First-principles data

formula & system & functional & remark & result \\
\hline
an O vacancy with added S near the interface of amorphous Al2O3 on amorphous InGaZnO4 & 0.2 Å into the amorphous InGaZnO4 from interface 1 & HISS & one site in one model; shallow levels aren't counted; the passivant doesn't stay bonded at the defect; the defect moves or rebonds away from this site; includes a wider rearrangement of the stack; a more oxidized form may be more stable; its depth differs with its charge & stable charge with the Fermi level at the VBM of amorphous InGaZnO4 6 e \\
substitutional Ga on an Si site near the amorphous SiO$_{2}$/amorphous InGaZnO$_{4}$ interface & d = 5.7 Å from interface 2 into a-SiO$_{2}$, local coordination 4 × O & HSE & one site in one model; shallow levels aren't counted & stable charge with the Fermi level at the VBM of amorphous InGaZnO4 1 e; stable charge with the Fermi level at the CBM of amorphous InGaZnO4 -1 e \\